Calculated properties

At the DD-PBE0 level, one F atom replacing one O atom in amorphous In-Zn oxide (In:Zn atomic ratio 2:1) (on a fourfold-coordinated O site with Zn (1.89, 1.98 Å) and In (2.15, 2.18 Å) neighbors in the defect-free host) (remark: a learned potential made the glass; not checked against measurements; one site in one model) shows a reaction energy for filling the oxygen vacancy with ½F2 (charge state +2 → +1, Fermi level at the CBM, negative if favorable) of -3.51 eV.
At the HISS level, amorphous InGaZnO4 (quenching rate = 3 K/ps) with one O atom replaced by Cl (on O site, pre-defect bond distances to Ga/Zn/In = 1.87/2.06/2.12 Å) (remark: a learned potential made the glass; not checked against measurements; one site in one model) shows a reaction energy for filling the oxygen vacancy with ½Cl2 (charge state 0 → +1, Fermi level at the CBM, negative if favorable) of -2.36 eV and a reaction energy for filling the oxygen vacancy with ½Cl2 (charge state +2 → +1, Fermi level at the CBM, negative if favorable) of -3.19 eV.
According to HISS, F on O's site in amorphous In-Zn oxide (In:Zn = 1:3) (at an O site originally bonded to Zn at 1.93 Å, Zn at 2.02 Å, Zn at 2.03 Å, In at 2.11 Å) (remark: a learned potential made the glass; not checked against measurements; one site in one model) has a reaction energy for filling the oxygen vacancy with ½F2 (charge state 0 → +1, Fermi level at the CBM, negative if favorable) of -4.22 eV and a reaction energy for filling the oxygen vacancy with ½F2 (charge state +2 → +1, Fermi level at the CBM, negative if favorable) of -5.22 eV.
According to DD-PBE0, one N atom replacing one O atom in amorphous In-Zn oxide (In:Zn atomic ratio 1:2) (on a fourfold-coordinated O site with Zn (1.92, 1.99, 2.08 Å) and In (2.10 Å) neighbors in the pristine host) (remark: a learned potential made the glass; not checked against measurements, and a related check on crystals missed; one site in one model) has a reaction energy for filling the oxygen vacancy with ½N2 (charge state 0 → -1, Fermi level at the CBM, negative if favorable) of 0.89 eV and a reaction energy for filling the oxygen vacancy with ½N2 (charge state +2 → -1, Fermi level at the CBM, negative if favorable) of 0.61 eV.
According to HSE06 (relaxed in HSE06), one F atom replacing one O atom in amorphous In-Zn oxide (In:Zn atomic ratio 1:1) (on a fourfold-coordinated O site with Zn (1.97, 1.98, 2.02 Å) and In (2.21 Å) neighbors in the pristine host) (remark: a learned potential made the glass; not checked against measurements; one site in one model) has a reaction energy for filling the oxygen vacancy with ½F2 (charge state 0 → +1, Fermi level at the CBM, negative if favorable) of -5.28 eV and a reaction energy for filling the oxygen vacancy with ½F2 (charge state +2 → +1, Fermi level at the CBM, negative if favorable) of -4.39 eV.
According to HISS, one F atom replacing one O atom in amorphous In-Zn oxide (In:Zn atomic ratio 5:1) (on a threefold-coordinated O site with In neighbors at 2.06, 2.13 and 2.24 Å in the pristine host) (remark: a learned potential made the glass; not checked against measurements; one site in one model) has a reaction energy for filling the oxygen vacancy with ½F2 (charge state 0 → +1, Fermi level at the CBM, negative if favorable) of -5.05 eV.
At the HSE06 (relaxed in HSE06) level, the fluorine-on-oxygen substitutional defect in amorphous indium-gallium-zinc oxide (In:Ga:Zn molar ratio of 1:3:2) (on a fourfold-coordinated O site with Ga (1.86, 1.87, 2.19 Å) and In (2.30 Å) neighbors in the pristine host) (remark: a learned potential made the glass; not checked against measurements; one site in one model) shows a reaction energy for filling the oxygen vacancy with ½F2 (charge state 0 → +1, Fermi level at the CBM, negative if favorable) of -3.74 eV and a reaction energy for filling the oxygen vacancy with ½F2 (charge state +2 → +1, Fermi level at the CBM, negative if favorable) of -4.42 eV.
According to DFT-HSE06, one N atom replacing one O atom in amorphous In-Ga oxide (In:Ga atomic ratio 3:1) (3-site average, replaced O surrounded by 1 In and 2 Ga) (remark: a learned potential made the glass; not checked against measurements, and a related check on crystals missed; the sites that gave a value needn't be typical) has a reaction energy for filling the oxygen vacancy with ½N2 (charge state 0 → -1, Fermi level at the CBM, negative if favorable) of 0.55 eV.